Relaxed structures from a DFT study of W on Si's site at the Si core of the basal 90° Shockley partial in SiC (P63mc)

They can include metastable forms and reference structures, such as a clean host or a free molecule. Learned potentials proposed many of the starting structures, and made any amorphous part.

The defect in the dipole's cell (C448Si447W, charge +3, net moment 1 μB), relaxed in r2SCAN:
896
Lattice="19.5527 -20.1928 -1.5565 17.7566 20.1928 1.5522 0 0 12.3107" pbc="T T T"
C 8.893 -5.501 -0.065
C 17.563 -17.968 -0.009
Si 19.362 -17.342 -0.005
C 19.443 -15.449 -0.009
Si 15.932 -14.796 -0.007
Si 21.236 -14.824 -0.011
C 15.963 -12.909 -0.009
C 21.277 -12.92 -0.014
Si 14.202 -12.275 -0.012
Si 19.507 -12.289 -0.012
Si 24.849 -12.314 -0.021
C 14.202 -10.404 -0.014
C 19.519 -10.395 -0.013
C 24.865 -10.397 -0.016
Si 12.428 -9.789 -0.017
Si 17.741 -9.767 -0.013
Si 23.085 -9.757 -0.014
Si 28.434 -9.772 -0.017
C 12.413 -7.917 -0.022
C 17.724 -7.873 -0.013
C 23.084 -7.837 -0.012
C 28.448 -7.837 -0.011
Si 8.884 -7.347 -0.038
Si 14.173 -7.283 -0.015
Si 19.493 -7.242 -0.012
Si 24.867 -7.201 -0.012
Si 30.247 -7.231 -0.01
C 14.135 -5.406 -0.011
C 19.446 -5.346 -0.012
C 24.85 -5.27 -0.011
C 30.281 -5.318 -0.006
Si 10.647 -4.885 -0.021
Si 5.411 -4.807 -0.022
Si 15.878 -4.749 -0.009
Si 21.208 -4.707 -0.014
Si 32.104 -4.714 -0.002
Si 26.644 -4.614 0.015
C 10.657 -3.055 -0.011
C 5.491 -2.922 -0.019
C 15.781 -2.857 -0.002
C 21.103 -2.803 -0.021
C 32.193 -2.808 0.003
C 26.624 -2.62 0.048
Si 13.991 -2.254 0.001
Si 3.791 -2.235 0.012
Si 19.269 -2.198 -0.011
Si 30.427 -2.16 0.011
Si 24.688 -2.122 -0.012
C 13.789 -0.367 0.025
C 19.064 -0.31 -0.006
C 30.662 -0.264 -0.005
C 35.998 -0.306 0.002
C 4.051 -0.343 0.074
Si 5.931 0.245 0.124
Si 11.99 0.229 0.07
Si 27.28 0.54 0.393
Si 9.405 0.204 1.201
C 8.074 -3.025 1.361
Si 25.119 0.543 1.389
C 8.964 2.095 1.412
C 20.22 -17.979 1.538
Si 22.033 -17.361 1.539
C 22.111 -15.464 1.53
C 16.797 -15.434 1.531
Si 23.914 -14.852 1.522
Si 18.579 -14.807 1.53
C 13.32 -12.883 1.529
C 18.617 -12.912 1.528
C 23.949 -12.938 1.52
Si 16.853 -12.281 1.527
Si 22.174 -12.296 1.525
C 11.547 -10.409 1.524
C 16.858 -10.398 1.526
C 22.19 -10.391 1.525
C 27.539 -10.411 1.521
Si 9.772 -9.8 1.519
Si 15.083 -9.776 1.525
Si 20.408 -9.763 1.526
Si 25.761 -9.76 1.523
C 9.766 -7.94 1.508
C 15.065 -7.894 1.524
C 20.397 -7.858 1.527
C 25.766 -7.829 1.526
Si 11.531 -7.323 1.523
Si 16.826 -7.258 1.527
Si 22.172 -7.226 1.527
Si 27.554 -7.197 1.528
C 6.258 -5.451 1.515
C 11.513 -5.463 1.527
C 16.78 -5.37 1.529
C 22.132 -5.322 1.525
C 27.565 -5.262 1.535
Si 8.032 -4.872 1.455
Si 13.245 -4.787 1.528
Si 18.532 -4.727 1.528
Si 23.904 -4.676 1.525
Si 29.398 -4.674 1.537
C 2.889 -2.868 1.543
C 13.173 -2.897 1.54
C 18.425 -2.83 1.53
C 23.806 -2.769 1.511
C 29.469 -2.772 1.547
Si 6.374 -2.355 1.526
Si 11.398 -2.311 1.525
Si 16.613 -2.217 1.538
Si 21.953 -2.177 1.522
Si 33.137 -2.186 1.544
C 21.704 -0.29 1.523
C 33.359 -0.291 1.526
Si 19.888 0.338 1.536
Si 35.164 0.334 1.538
C 14.38 2.177 1.548
C 19.717 2.226 1.537
C 24.911 2.384 1.533
Si 5.176 2.797 1.545
Si 10.748 2.756 1.514
Si 16.145 2.825 1.543
Si 21.445 2.885 1.542
C 5.242 4.698 1.536
C 10.684 4.658 1.529
C 16.063 4.713 1.539
C 21.387 4.762 1.539
C 31.91 4.774 1.548
Si 7.051 5.305 1.508
Si 12.464 5.313 1.537
Si 17.827 5.363 1.539
Si 23.129 5.433 1.549
Si 28.42 5.467 1.548
C 7.073 7.229 1.525
C 12.441 7.224 1.539
C 17.795 7.255 1.539
C 23.112 7.299 1.542
C 28.42 7.323 1.541
Si 10.652 7.847 1.536
Si 16.007 7.871 1.54
Si 21.333 7.904 1.54
Si 26.648 7.926 1.541
C 10.658 9.767 1.541
C 16.006 9.765 1.542
C 21.326 9.775 1.539
C 26.642 9.78 1.533
Si 14.229 10.397 1.543
Si 19.554 10.405 1.541
Si 24.866 10.394 1.536
C 14.254 12.304 1.547
C 19.572 12.292 1.544
C 24.867 12.257 1.532
Si 16.044 12.927 1.547
Si 21.348 12.906 1.541
C 21.391 14.785 1.543
Si 27.691 -2.089 1.613
C 11.158 -0.422 1.591
C 1.338 -0.315 1.556
C 16.401 -0.331 1.556
Si 3.149 0.304 1.571
Si 14.569 0.285 1.581
Si 29.955 0.387 1.578
C 3.345 2.196 1.553
C 30.072 2.281 1.567
Si 31.852 2.893 1.555
Si 26.652 3.015 1.595
C 26.654 4.856 1.565
C 16.099 14.822 1.552
Si 17.897 15.45 1.551
C 18.005 17.347 1.559
Si 16.26 17.991 1.559
C 6.744 -0.52 1.76
C 28.187 -0.236 1.789
C 8.277 -0.525 2.472
Si 8.81 -2.355 2.905
Si 8.884 -7.334 3.043
C 8.881 -5.476 3.018
Si 10.621 -4.829 3.047
Si 24.697 -2.122 3.03
C 24.414 -0.233 2.967
Si 22.555 0.373 3.035
Si 7.937 2.718 2.971
C 7.949 4.641 3.025
C 17.564 -17.965 3.075
Si 19.361 -17.34 3.075
C 19.443 -15.447 3.071
Si 15.946 -14.78 3.07
Si 21.235 -14.822 3.068
C 15.971 -12.898 3.068
C 21.277 -12.919 3.065
Si 14.206 -12.274 3.068
Si 19.507 -12.288 3.067
Si 24.851 -12.315 3.057
C 14.204 -10.405 3.066
C 19.519 -10.394 3.066
C 24.866 -10.398 3.061
Si 12.431 -9.793 3.063
Si 17.74 -9.767 3.066
Si 23.084 -9.759 3.064
Si 28.434 -9.769 3.061
C 12.42 -7.927 3.058
C 17.723 -7.873 3.066
C 23.08 -7.842 3.065
C 28.445 -7.833 3.068
Si 14.175 -7.284 3.062
Si 19.492 -7.243 3.066
Si 24.861 -7.206 3.064
Si 30.242 -7.22 3.076
C 14.139 -5.407 3.062
C 19.444 -5.349 3.067
C 24.839 -5.285 3.062
C 30.27 -5.296 3.087
Si 5.411 -4.812 3.064
Si 15.878 -4.747 3.068
Si 21.206 -4.709 3.065
Si 32.099 -4.708 3.079
Si 26.629 -4.634 3.063
C 5.497 -2.936 3.073
C 10.578 -2.936 3.055
C 15.779 -2.853 3.076
C 21.1 -2.809 3.063
C 32.19 -2.809 3.089
C 26.581 -2.694 3.056
Si 3.786 -2.244 3.083
Si 13.983 -2.248 3.083
Si 19.271 -2.199 3.069
Si 30.43 -2.122 3.086
C 13.705 -0.367 3.138
C 3.967 -0.347 3.114
C 19.063 -0.313 3.071
C 30.825 -0.253 3.065
C 35.998 -0.303 3.088
Si 5.763 0.242 3.148
Si 0.503 0.322 3.101
Si 17.248 0.315 3.084
Si 32.575 0.359 3.079
C 6.062 2.132 3.068
C 11.66 2.119 3.085
C 17.067 2.206 3.079
C 22.347 2.255 3.069
C 32.702 2.251 3.087
C 27.52 2.385 3.133
Si 13.447 2.782 3.088
Si 18.811 2.852 3.075
Si 24.056 2.946 3.082
Si 34.482 2.871 3.084
Si 29.276 3.009 3.095
C 13.373 4.68 3.078
C 18.734 4.735 3.076
C 24.022 4.81 3.086
C 29.292 4.853 3.082
Si 9.754 5.275 3.064
Si 15.149 5.336 3.079
Si 20.485 5.389 3.076
Si 31.067 5.441 3.084
Si 25.769 5.469 3.093
C 9.755 7.205 3.074
C 15.12 7.238 3.079
C 20.458 7.271 3.077
C 25.762 7.324 3.083
Si 7.975 7.857 3.068
Si 13.33 7.856 3.08
Si 18.676 7.887 3.078
Si 23.987 7.925 3.079
Si 29.309 7.926 3.08
C 13.333 9.762 3.082
C 18.671 9.77 3.08
C 23.981 9.782 3.076
Si 11.556 10.407 3.083
Si 16.897 10.401 3.081
Si 22.208 10.403 3.078
C 11.575 12.33 3.09
C 16.92 12.298 3.085
C 22.217 12.278 3.079
Si 13.374 12.939 3.088
Si 18.701 12.922 3.084
Si 23.991 12.877 3.071
C 13.422 14.84 3.094
C 18.756 14.81 3.088
Si 20.542 15.432 3.085
Si 15.234 15.46 3.093
C 15.338 17.36 3.099
Si 18.913 17.981 3.099
Si 11.82 0.219 3.186
Si 27.884 0.583 3.441
Si 8.338 0.214 4.293
C 8.059 -3.004 4.495
Si 29.982 0.546 4.512
C 8.792 2.082 4.503
C 20.216 -17.978 4.615
Si 22.029 -17.359 4.615
C 22.109 -15.463 4.606
C 16.792 -15.437 4.611
Si 23.913 -14.851 4.598
Si 18.577 -14.809 4.611
C 13.316 -12.892 4.606
C 18.616 -12.913 4.607
C 23.948 -12.937 4.597
Si 16.852 -12.282 4.609
Si 22.174 -12.297 4.603
C 11.547 -10.412 4.602
C 16.857 -10.399 4.607
C 22.19 -10.393 4.603
C 27.538 -10.411 4.597
Si 9.773 -9.802 4.595
Si 15.083 -9.776 4.606
Si 20.408 -9.762 4.605
Si 25.76 -9.761 4.6
C 9.767 -7.942 4.582
C 15.065 -7.893 4.604
C 20.397 -7.858 4.605
C 25.763 -7.83 4.604
Si 11.53 -7.32 4.588
Si 16.826 -7.258 4.605
Si 22.172 -7.226 4.604
Si 27.549 -7.194 4.606
C 6.259 -5.457 4.597
C 11.511 -5.458 4.58
C 16.78 -5.37 4.607
C 22.135 -5.32 4.604
C 27.542 -5.252 4.614
Si 8.023 -4.864 4.555
Si 13.251 -4.798 4.602
Si 18.532 -4.727 4.607
Si 23.909 -4.674 4.599
Si 29.348 -4.622 4.609
C 2.891 -2.862 4.624
C 13.187 -2.918 4.611
C 18.426 -2.831 4.61
C 23.826 -2.757 4.591
C 29.34 -2.631 4.612
Si 11.417 -2.364 4.624
Si 6.378 -2.296 4.609
Si 16.616 -2.218 4.615
Si 21.963 -2.173 4.597
Si 33.14 -2.181 4.618
Si 27.397 -2.089 4.639
C 16.416 -0.331 4.622
C 21.726 -0.287 4.579
C 33.363 -0.287 4.63
Si 14.595 0.287 4.639
Si 19.899 0.338 4.599
Si 35.163 0.337 4.631
Si 25.105 0.409 4.55
C 3.358 2.19 4.638
C 14.396 2.18 4.621
C 19.716 2.225 4.61
C 24.946 2.299 4.61
C 30.136 2.394 4.626
Si 10.678 2.683 4.598
Si 5.196 2.782 4.63
Si 16.153 2.827 4.617
Si 21.444 2.882 4.601
Si 31.893 2.941 4.624
Si 26.649 3.011 4.631
C 10.651 4.617 4.609
C 5.248 4.688 4.616
C 16.068 4.715 4.616
C 21.385 4.761 4.611
C 31.933 4.807 4.622
C 26.65 4.853 4.632
Si 7.058 5.291 4.587
Si 12.446 5.293 4.614
Si 17.829 5.364 4.614
Si 23.125 5.438 4.61
Si 28.419 5.462 4.625
C 7.076 7.221 4.603
C 12.433 7.213 4.616
C 17.796 7.255 4.617
C 23.109 7.303 4.615
C 28.42 7.321 4.621
Si 10.649 7.848 4.614
Si 16.009 7.872 4.617
Si 21.332 7.906 4.615
Si 26.648 7.929 4.619
C 10.657 9.768 4.618
C 16.007 9.765 4.62
C 21.325 9.776 4.616
C 26.641 9.781 4.612
Si 14.23 10.399 4.621
Si 19.554 10.405 4.619
Si 24.867 10.398 4.613
C 14.255 12.306 4.625
C 19.571 12.291 4.622
C 24.868 12.262 4.61
Si 16.045 12.928 4.625
Si 21.347 12.906 4.619
C 16.101 14.822 4.63
C 21.39 14.784 4.622
Si 17.898 15.452 4.629
C 18.007 17.35 4.637
Si 16.262 17.992 4.638
C 6.593 -0.401 4.689
C 1.35 -0.315 4.651
C 26.846 -0.249 4.721
Si 3.175 0.3 4.673
C 11.027 -0.534 4.834
C 9.485 -0.554 5.511
Si 8.977 -2.385 5.969
Si 15.928 -14.798 6.148
Si 21.235 -14.825 6.147
C 15.96 -12.911 6.146
C 21.277 -12.921 6.144
Si 14.198 -12.281 6.147
Si 19.506 -12.29 6.146
Si 24.849 -12.314 6.135
C 14.2 -10.409 6.144
C 19.519 -10.395 6.145
C 24.864 -10.397 6.14
Si 12.428 -9.79 6.141
Si 17.741 -9.768 6.145
Si 23.083 -9.76 6.142
Si 28.434 -9.771 6.137
C 12.413 -7.918 6.135
C 17.725 -7.873 6.145
C 23.079 -7.843 6.143
C 28.445 -7.834 6.143
Si 8.885 -7.348 6.118
Si 14.173 -7.283 6.142
Si 19.493 -7.242 6.144
Si 24.859 -7.209 6.142
Si 30.241 -7.22 6.137
C 8.892 -5.501 6.091
C 14.135 -5.407 6.145
C 19.447 -5.346 6.146
C 24.835 -5.286 6.146
C 30.267 -5.294 6.134
Si 10.647 -4.885 6.135
Si 5.411 -4.807 6.134
Si 15.878 -4.749 6.147
Si 21.21 -4.706 6.143
Si 32.093 -4.7 6.145
C 10.656 -3.055 6.145
C 5.491 -2.922 6.137
C 21.11 -2.801 6.146
C 32.168 -2.792 6.143
Si 19.275 -2.199 6.148
Si 30.397 -2.115 6.129
C 19.077 -0.31 6.15
C 24.291 -0.25 6.099
C 30.657 -0.222 6.114
Si 22.505 0.377 6.12
Si 32.506 0.37 6.144
C 11.687 2.12 6.14
C 22.335 2.261 6.139
Si 7.948 2.722 6.09
Si 18.811 2.851 6.149
Si 24.035 2.972 6.113
C 7.953 4.644 6.125
C 24.016 4.823 6.142
Si 9.754 5.279 6.143
Si 20.485 5.391 6.148
Si 7.975 7.857 6.145
C 17.554 -17.969 6.156
Si 19.357 -17.343 6.155
C 19.44 -15.451 6.15
Si 26.623 -4.65 6.165
C 15.781 -2.857 6.153
C 26.567 -2.708 6.208
Si 13.991 -2.255 6.156
Si 3.791 -2.235 6.168
Si 24.668 -2.13 6.154
C 13.789 -0.367 6.18
C 4.051 -0.343 6.23
C 35.99 -0.304 6.172
Si 11.99 0.229 6.225
Si 0.49 0.324 6.18
Si 17.241 0.316 6.164
C 6.093 2.142 6.185
C 17.066 2.205 6.159
C 32.685 2.252 6.166
C 27.493 2.382 6.177
Si 13.46 2.794 6.151
Si 34.475 2.868 6.167
Si 29.27 2.969 6.161
C 13.378 4.687 6.153
C 18.735 4.734 6.153
C 29.281 4.824 6.165
Si 15.152 5.34 6.153
Si 31.06 5.429 6.159
Si 25.769 5.466 6.161
C 9.755 7.207 6.151
C 15.121 7.24 6.156
C 20.458 7.272 6.154
C 25.764 7.32 6.16
Si 13.33 7.855 6.154
Si 18.675 7.887 6.155
Si 23.987 7.922 6.153
Si 29.307 7.923 6.159
C 13.333 9.762 6.157
C 18.671 9.77 6.158
C 23.982 9.78 6.152
Si 11.556 10.405 6.158
Si 16.897 10.401 6.159
Si 22.208 10.402 6.155
C 11.578 12.326 6.163
C 16.92 12.298 6.163
C 22.218 12.277 6.156
Si 13.375 12.939 6.165
Si 18.702 12.923 6.162
Si 23.992 12.874 6.151
C 13.424 14.842 6.17
C 18.756 14.812 6.166
Si 20.542 15.435 6.164
Si 15.234 15.461 6.169
C 15.339 17.36 6.176
Si 18.915 17.982 6.18
Si 5.931 0.245 6.28
Si 27.278 0.574 6.309
Si 9.405 0.204 7.356
C 8.074 -3.025 7.516
Si 25.037 0.597 7.546
Si 8.032 -4.873 7.611
C 28.172 -0.277 7.622
C 8.965 2.095 7.567
C 20.218 -17.981 7.694
Si 22.032 -17.362 7.695
C 22.11 -15.466 7.687
C 16.783 -15.444 7.688
Si 23.913 -14.853 7.678
Si 18.571 -14.813 7.687
C 13.309 -12.907 7.685
C 18.612 -12.916 7.684
C 23.948 -12.938 7.676
Si 16.847 -12.288 7.685
Si 22.174 -12.297 7.681
C 11.546 -10.416 7.68
C 16.856 -10.403 7.683
C 22.191 -10.392 7.682
C 27.539 -10.411 7.676
Si 9.772 -9.803 7.675
Si 15.082 -9.78 7.682
Si 20.408 -9.763 7.683
Si 25.761 -9.762 7.678
C 9.766 -7.942 7.664
C 15.066 -7.896 7.68
C 20.398 -7.858 7.684
C 25.767 -7.83 7.681
Si 11.531 -7.323 7.679
Si 16.826 -7.258 7.683
Si 22.173 -7.227 7.682
Si 27.555 -7.204 7.686
C 6.259 -5.452 7.67
C 11.513 -5.464 7.683
C 16.78 -5.371 7.685
C 22.135 -5.321 7.685
C 27.566 -5.264 7.694
Si 13.245 -4.787 7.683
Si 18.531 -4.727 7.684
Si 23.908 -4.68 7.684
Si 29.401 -4.683 7.687
C 2.888 -2.868 7.699
C 13.172 -2.897 7.694
C 18.424 -2.83 7.686
C 23.818 -2.762 7.696
C 29.467 -2.768 7.69
Si 6.374 -2.355 7.681
Si 11.398 -2.311 7.679
Si 16.612 -2.217 7.693
Si 21.96 -2.181 7.691
Si 27.677 -2.175 7.664
Si 33.118 -2.183 7.691
C 11.157 -0.422 7.746
C 1.338 -0.316 7.714
C 16.4 -0.331 7.71
C 21.738 -0.284 7.685
C 33.304 -0.286 7.702
Si 3.149 0.304 7.727
Si 14.568 0.285 7.736
Si 19.883 0.345 7.691
Si 35.138 0.335 7.706
Si 29.933 0.414 7.697
C 3.344 2.195 7.71
C 14.381 2.178 7.703
C 19.718 2.229 7.69
C 30.054 2.279 7.706
C 24.875 2.416 7.675
Si 5.176 2.796 7.701
Si 10.748 2.756 7.669
Si 16.145 2.825 7.697
Si 21.44 2.899 7.668
Si 31.845 2.893 7.704
Si 26.627 3.014 7.705
C 5.242 4.698 7.691
C 10.684 4.658 7.685
C 16.064 4.714 7.694
C 21.387 4.768 7.689
C 26.651 4.849 7.709
C 31.902 4.77 7.701
Si 7.051 5.305 7.663
Si 12.464 5.313 7.692
Si 17.827 5.363 7.692
Si 23.129 5.437 7.685
Si 28.419 5.453 7.702
C 7.073 7.229 7.681
C 12.441 7.224 7.694
C 17.795 7.255 7.694
C 23.112 7.301 7.692
C 28.42 7.312 7.699
Si 10.651 7.847 7.691
Si 16.007 7.872 7.695
Si 21.332 7.905 7.693
Si 26.648 7.924 7.698
C 10.657 9.768 7.695
C 16.006 9.765 7.698
C 21.326 9.775 7.694
C 26.643 9.778 7.69
Si 14.229 10.397 7.698
Si 19.555 10.404 7.696
Si 24.867 10.393 7.691
C 14.255 12.305 7.702
C 19.573 12.292 7.7
C 24.867 12.256 7.688
Si 16.044 12.928 7.703
Si 21.348 12.906 7.696
C 16.099 14.823 7.707
C 21.391 14.785 7.699
Si 17.896 15.451 7.707
C 18.004 17.348 7.715
Si 16.258 17.993 7.715
C 6.745 -0.52 7.915
C 8.278 -0.525 8.627
Si 8.81 -2.355 9.06
Si 7.937 2.718 9.127
C 17.551 -17.971 9.228
Si 19.354 -17.343 9.229
C 19.438 -15.451 9.225
Si 15.924 -14.803 9.226
Si 21.232 -14.824 9.223
C 15.959 -12.915 9.223
C 21.275 -12.92 9.22
Si 14.198 -12.285 9.223
Si 19.505 -12.29 9.222
Si 24.852 -12.316 9.213
C 14.202 -10.413 9.219
C 19.519 -10.396 9.222
C 24.867 -10.398 9.217
Si 12.431 -9.796 9.217
Si 17.74 -9.769 9.221
Si 23.087 -9.758 9.22
Si 28.434 -9.772 9.217
C 12.42 -7.929 9.212
C 17.724 -7.874 9.221
C 23.086 -7.836 9.221
C 28.447 -7.836 9.225
Si 8.884 -7.335 9.198
Si 14.175 -7.285 9.216
Si 19.492 -7.243 9.222
Si 24.87 -7.204 9.22
Si 30.246 -7.232 9.225
C 8.881 -5.477 9.173
C 14.138 -5.407 9.217
C 19.445 -5.348 9.223
C 24.859 -5.267 9.222
C 30.279 -5.315 9.232
Si 5.411 -4.813 9.22
Si 10.62 -4.83 9.203
Si 15.877 -4.747 9.223
Si 21.207 -4.71 9.222
Si 32.101 -4.713 9.23
Si 26.661 -4.639 9.233
C 5.497 -2.937 9.228
C 10.578 -2.936 9.21
C 15.777 -2.853 9.23
C 21.097 -2.808 9.221
C 32.184 -2.806 9.236
C 26.661 -2.613 9.244
Si 3.786 -2.245 9.238
Si 13.981 -2.248 9.238
Si 19.266 -2.2 9.225
Si 24.743 -2.164 9.212
Si 30.42 -2.156 9.243
C 19.059 -0.31 9.223
C 35.988 -0.305 9.243
C 24.646 -0.248 9.172
W 27.039 0.246 9.192
Si 17.241 0.316 9.237
Si 22.431 0.446 9.213
C 6.063 2.132 9.224
C 11.66 2.119 9.24
C 17.068 2.207 9.234
C 32.66 2.239 9.247
C 22.327 2.288 9.226
C 27.453 2.257 9.235
Si 13.447 2.782 9.243
Si 18.81 2.857 9.229
Si 29.231 2.922 9.245
Si 34.46 2.863 9.244
Si 24.028 2.997 9.217
C 7.949 4.641 9.181
C 13.374 4.68 9.233
C 18.736 4.737 9.231
C 24.014 4.834 9.237
C 29.264 4.788 9.241
Si 9.754 5.275 9.219
Si 15.15 5.336 9.234
Si 20.485 5.393 9.23
Si 31.045 5.408 9.24
Si 25.775 5.457 9.248
C 9.755 7.205 9.229
C 15.12 7.238 9.234
C 20.459 7.273 9.232
C 25.765 7.313 9.24
Si 7.975 7.856 9.223
Si 13.33 7.856 9.235
Si 18.675 7.887 9.233
Si 23.988 7.919 9.234
Si 29.304 7.917 9.237
C 13.332 9.763 9.237
C 18.671 9.77 9.235
C 23.983 9.777 9.231
Si 11.555 10.407 9.233
Si 16.897 10.401 9.237
Si 22.209 10.401 9.233
C 11.574 12.332 9.236
C 16.92 12.298 9.24
C 22.218 12.277 9.234
Si 13.373 12.941 9.239
Si 18.701 12.922 9.239
Si 23.992 12.876 9.227
C 13.418 14.846 9.241
C 18.755 14.811 9.243
Si 20.542 15.432 9.241
Si 15.229 15.464 9.244
C 15.325 17.366 9.249
C 13.704 -0.366 9.292
C 3.97 -0.348 9.269
C 30.646 -0.259 9.264
Si 5.764 0.241 9.303
Si 11.819 0.219 9.341
Si 0.498 0.321 9.256
Si 32.49 0.356 9.254
Si 18.913 17.981 9.254
Si 8.339 0.214 10.449
Si 9.773 -9.803 10.75
C 9.767 -7.944 10.736
Si 11.53 -7.321 10.742
C 11.511 -5.458 10.735
Si 8.023 -4.864 10.71
C 8.06 -3.004 10.65
C 23.838 -2.754 10.745
Si 21.961 -2.178 10.749
C 21.712 -0.282 10.737
C 8.793 2.082 10.658
Si 7.058 5.291 10.742
C 20.217 -17.979 10.766
Si 22.03 -17.359 10.768
C 22.109 -15.464 10.76
C 16.785 -15.443 10.764
Si 23.913 -14.851 10.752
Si 18.572 -14.812 10.764
C 13.314 -12.899 10.764
C 18.613 -12.916 10.761
C 23.948 -12.937 10.752
Si 16.848 -12.287 10.761
Si 22.174 -12.296 10.757
C 11.547 -10.414 10.755
C 16.856 -10.402 10.76
C 22.191 -10.39 10.758
C 27.539 -10.412 10.753
Si 15.082 -9.778 10.758
Si 20.409 -9.762 10.759
Si 25.762 -9.761 10.756
C 15.064 -7.894 10.757
C 20.4 -7.856 10.76
C 25.768 -7.828 10.76
Si 16.826 -7.258 10.759
Si 22.176 -7.224 10.76
Si 27.553 -7.198 10.765
C 6.259 -5.458 10.751
C 16.778 -5.37 10.762
C 22.14 -5.316 10.759
C 27.561 -5.245 10.777
Si 13.251 -4.798 10.757
Si 18.53 -4.727 10.762
Si 23.916 -4.673 10.759
Si 29.391 -4.67 10.773
C 2.891 -2.862 10.778
C 13.187 -2.918 10.766
C 18.421 -2.83 10.763
C 29.439 -2.741 10.782
Si 11.417 -2.364 10.78
Si 6.378 -2.296 10.764
Si 16.612 -2.217 10.769
Si 33.135 -2.189 10.775
Si 27.638 -2.111 10.846
C 6.593 -0.401 10.845
C 1.353 -0.316 10.802
C 16.412 -0.33 10.775
C 33.331 -0.294 10.777
Si 3.177 0.299 10.826
Si 14.593 0.288 10.793
Si 19.869 0.344 10.758
Si 35.147 0.332 10.78
Si 29.832 0.427 10.801
Si 24.862 0.574 10.774
C 3.359 2.19 10.793
C 14.396 2.18 10.776
C 19.713 2.23 10.768
C 30.029 2.281 10.795
C 24.883 2.377 10.778
Si 10.679 2.683 10.753
Si 5.197 2.782 10.784
Si 16.153 2.828 10.773
Si 21.434 2.902 10.781
Si 31.83 2.888 10.785
Si 26.65 2.951 10.819
C 10.651 4.618 10.764
C 5.249 4.688 10.771
C 16.068 4.715 10.771
C 21.384 4.769 10.771
C 26.653 4.807 10.783
C 31.896 4.765 10.78
Si 12.447 5.293 10.769
Si 17.83 5.365 10.771
Si 23.124 5.445 10.776
Si 28.418 5.436 10.785
C 7.076 7.221 10.758
C 12.433 7.213 10.771
C 17.797 7.256 10.772
C 23.109 7.305 10.772
C 28.418 7.301 10.775
Si 10.65 7.847 10.768
Si 16.009 7.872 10.773
Si 21.331 7.907 10.772
Si 26.649 7.921 10.775
C 10.658 9.768 10.772
C 16.007 9.765 10.775
C 21.325 9.776 10.772
C 26.643 9.775 10.767
Si 14.23 10.399 10.775
Si 19.554 10.405 10.774
Si 24.868 10.394 10.769
C 14.254 12.307 10.778
C 19.572 12.291 10.777
C 24.869 12.259 10.765
Si 16.044 12.929 10.779
Si 21.347 12.905 10.774
C 16.098 14.824 10.782
C 21.39 14.783 10.777
Si 17.896 15.452 10.783
C 18.002 17.35 10.791
Si 16.255 17.992 10.791
C 11.028 -0.534 10.989
C 27.821 -0.181 11.006
C 9.485 -0.554 11.667
Si 8.977 -2.385 12.125
Si 7.949 2.722 12.246
C 24.265 -0.252 12.25
Si 0.494 0.322 12.327
Si 17.235 0.315 12.319
Si 22.471 0.378 12.296
Si 32.505 0.355 12.31
C 6.094 2.142 12.34
C 11.687 2.12 12.296
C 17.064 2.206 12.314
C 32.667 2.239 12.318
C 22.332 2.263 12.306
Si 13.46 2.794 12.306
Si 18.809 2.853 12.313
Si 34.464 2.863 12.318
Si 24.025 2.991 12.336
C 7.953 4.644 12.28
C 13.379 4.687 12.309
C 18.735 4.735 12.31
C 24.013 4.832 12.313
C 29.28 4.811 12.327
Si 9.754 5.279 12.299
Si 15.153 5.339 12.309
Si 20.485 5.392 12.314
Si 31.052 5.419 12.322
Si 25.776 5.45 12.327
C 9.756 7.208 12.306
C 15.122 7.239 12.311
C 20.458 7.273 12.311
C 25.767 7.309 12.312
Si 7.975 7.856 12.3
Si 13.331 7.855 12.309
Si 18.675 7.887 12.312
Si 23.989 7.917 12.312
Si 29.306 7.919 12.312
C 13.334 9.761 12.312
C 18.67 9.77 12.313
C 23.983 9.777 12.308
Si 11.557 10.402 12.313
Si 16.896 10.401 12.314
Si 22.209 10.4 12.311
C 11.579 12.322 12.318
C 16.919 12.299 12.317
C 22.218 12.276 12.312
Si 13.375 12.937 12.319
Si 18.701 12.923 12.317
Si 23.992 12.873 12.306
C 13.425 14.84 12.323
C 18.755 14.812 12.32
Si 20.542 15.434 12.319
Si 15.234 15.46 12.324
C 15.335 17.361 12.329
Si 18.914 17.981 12.333
C 27.486 2.365 12.381
Si 29.242 2.949 12.351
